Calculated properties

## 3C-SiC in F-43m, +1% biaxial strain in the (001) plane, other dimensions held
GGA-PBE results
hole mass (harmonic mean over directions): 0.482 m_e
energy relative to the unstrained cell: 3.094 meV/atom
mean in-plane stress, positive in tension: 4.908 GPa
measured: unstrained SiC (3C, F-43m): hole mass = 0.45 m_e

## trigonal HfSiC2 in P3m1, -2.4% strain applied along the [1-100] axis
GGA-PBE results
hole mass (harmonic mean over directions): 0.637 m_e
energy relative to the unstrained cell: 5.179 meV/atom
uniaxial stress, positive in tension: -5.139 GPa

## tetragonal In4P3Sb in I-42m
revTPSS results
hole mass (harmonic mean over directions): 0.082 m_e

## cubic LiMgAs in F-43m
r2SCAN+rVV10 results
hole mass (harmonic mean over directions): 0.328 m_e

## SrCaCd4P4 in C2/m
GGA-PBEsol results
hole mass (harmonic mean over directions): 0.164 m_e
shear modulus (Hill average): 37.29 GPa
Young's modulus (Hill average): 93.23 GPa
highest zone-centre vibration of the computed cell: 293.2 cm⁻¹
energy of mixing from CaCd2P2 and SrCd2P2 in the P-3m1 structure: 4.590 meV/atom
Poisson's ratio (Hill average): 0.250

## cubic boron arsenide in F-43m, ε_biax = +2.4% in the (001) plane
r²SCAN results
hole mass (harmonic mean over directions): 0.205 m_e
energy relative to the unstrained cell: 14.77 meV/atom
mean in-plane stress, positive in tension: 7.184 GPa

## antifluorite K2Se in Fm-3m
GGA-PBE results
remark: doubtful
hole mass (harmonic mean over directions): 3.038 m_e

## gallium phosphide
PBEsol+D3(BJ) results
hole mass (harmonic mean over directions): 0.208 m_e
measured: hole mass = 0.5 m_e (mean value)

## rutile tin dioxide, ε_biax = -0.5% in the (001) plane
GGA-PBE results
hole mass (harmonic mean over directions): 1.478 m_e

## GaB2N2P in I-4m2, on the lattice of AlB2N2P
GGA-PBEsol results
hole mass (harmonic mean over directions): 0.330 m_e

## trigonal CsAu3Te2 in P-3m1
GGA-PBEsol results
hole mass (harmonic mean over directions): 0.607 m_e
shear modulus (Hill average): 5.39 GPa
Young's modulus (Hill average): 14.09 GPa
elastic constant C11: 21.46 GPa
elastic constant C12: 9.72 GPa

## rhombohedral magnesium germanium nitride in R-3m, ε_biax = +3% in the (0001) plane
GLLB-SC results
hole mass (harmonic mean over directions): 0.664 m_e